DFT results

1. PbTi3 (space group P63/mmc): DFT (LDA) formation energy -0.15 eV per atom